DFT results

When ScMg3 (Pm-3m) (on the lattice of ScIn3) is calculated with AM05 (remark: doubtful), the mean Fermi velocity is 4.338 10⁵ m/s.
We ran rev-vdW-DF2 on cubic Al1 Zn1 (Fd-3m) (constrained to the LiAl lattice) and found that its mean Fermi velocity is 13.54 10⁵ m/s.
We ran r2SCAN on cubic Co1 Ti1 (Pm-3m) (external pressure of 4 GPa) and found that its mean Fermi velocity is 4.156 10⁵ m/s.
When SnPb3 (Fm-3m) (on the lattice of ZnPb3) is calculated with PBE (remark: doubtful), the mean Fermi velocity is 10.59 10⁵ m/s.
When α′-FeCo is calculated with r2SCAN (remark: doubtful), the mean Fermi velocity is 5.540 10⁵ m/s.
We ran revPBE+D3(BJ) on cubic gold diantimonide (AuSb2) (Fm-3m) (constrained to the AuGa2 lattice) (remark: doubtful) and found that its mean Fermi velocity is 9.816 10⁵ m/s.
We ran revPBE on full-Heusler FeCo2In and found that its mean Fermi velocity is 4.351 10⁵ m/s and its largest spin moment on one atom is 2.915 μB.
We ran PW91 on cubic Ce1 Mg1 (Pm-3m) (+2.4% strain along [001], no Poisson relaxation) and found that its mean Fermi velocity is 0.776 10⁵ m/s, its energy relative to the unstrained cell is 2.333 meV/atom and its uniaxial stress, positive in tension is 1.080 GPa.
We ran PBE on cubic Ga1 Sn3 (Fm-3m) (external pressure of 3 GPa) (remark: doubtful) and found that its mean Fermi velocity is 11.19 10⁵ m/s.
We ran LDA (VWN) on rock-salt tin arsenide and found that its mean Fermi velocity is 14.30 10⁵ m/s.
When hexagonal zirconium nitride (ZrN) (P63/mmc) (+1% strain along [0001], no Poisson relaxation) is calculated with r2SCAN (remark: doubtful), the mean Fermi velocity is 4.621 10⁵ m/s.
When Heusler TiCo2Sn (Fm-3m) is calculated with PBE, the mean Fermi velocity is 3.530 10⁵ m/s, the shear modulus (Hill average) is 77.61 GPa, the Young's modulus (Hill average) is 201.4 GPa, the elastic constant C11 is 239.3 GPa, the elastic constant C12 is 129.2 GPa and the elastic constant C44 is 97.67 GPa.
We ran WC on hexagonal hafnium nitride (HfN) (P63/mmc) (remark: doubtful) and found that its mean Fermi velocity is 5.123 10⁵ m/s.
We ran r2SCAN on trigonal Mo1 N2 Ti1 (P-3m1) (+0.5% (0001) biaxial strain) and found that its mean Fermi velocity is 3.474 10⁵ m/s, its energy relative to the unstrained cell is 0.820 meV/atom and its mean in-plane stress, positive in tension is 3.130 GPa.
We ran RPBE on cubic cadmium selenide (CdSe) (Fm-3m) and found that its mean Fermi velocity is 3.952 10⁵ m/s.
When L12 MnNi3 (Pm-3m) is calculated with PBEsol (remark: doubtful), the mean Fermi velocity is 2.348 10⁵ m/s.
When TaNbAsP (Imm2) (+1.5% biaxial strain in the (001) plane) is calculated with WC, the mean Fermi velocity is 3.354 10⁵ m/s.
When rock-salt silver fluoride is calculated with LDA, the mean Fermi velocity is 2.155 10⁵ m/s.
When hexagonal Se1 Zr1 (P63/mmc) (constrained to the ZrTe lattice) is calculated with LDA (remark: doubtful), the mean Fermi velocity is 3.146 10⁵ m/s.
We ran LDA on hexagonal ordered Hf0.5Zr0.5N (P-6m2) (-1.6% (0001) biaxial strain) (remark: doubtful) and found that its mean Fermi velocity is 5.018 10⁵ m/s.
We ran LAK on hexagonal Cu1 Ni1 (P-6m2) and found that its mean Fermi velocity is 3.785 10⁵ m/s.
When rhombohedral Cd1 Fe1 O1 S1 (R3m) (under uniaxial strain of -1% in the [0001] direction) is calculated with optB88-vdW, the mean Fermi velocity is 1.771 10⁵ m/s, the spin polarisation near the Fermi level is -57.91 % and the largest spin moment on one atom is 3.337 μB.
We ran PBEsol on CsCl-type TiRu (remark: doubtful) and found that its mean Fermi velocity is 6.649 10⁵ m/s.
When Nb2AsP (Imm2) (+2% biaxial strain in the (100) plane, other dimensions held) is calculated with PBE+SOC (remark: doubtful: the k-mesh, or the interpolation on it, may be too coarse), the mean Fermi velocity is 3.139 10⁵ m/s.